Computed values

Task: estimate the HSE06+D3(BJ) result for an ultrathin sheet of 2H-niobium ditelluride (3 ML).
Answer: work function 5.3 eV

Q: What does DFT-PBEsol give for the (001) surface of Co2Pd3Ni4 in C2/m (22.0 Å film)?
A: The net magnetic moment is 0.8 μB per atom.

Q: What does DFT-PBEsol give for a neutral indium-site vacancy (12-fold site) in In4Ca3Ge2 in P31m (27-atom simulation cell)?
A: The density of states within about 0.4 eV of the Fermi level is 0.336 states/eV per atom.

Q: What does DFT-HSE06 give for Ta3Hf in P4/mmm?
A: The calculated band gap is 0.0 eV.